Task: estimate the r2SCAN+D3(BJ)-ATM result for Sn5Ge4Si [Cm, monoclinic].
Answer: average DOS within approximately ±0.4 eV of the Fermi level 0.037 states/eV per atom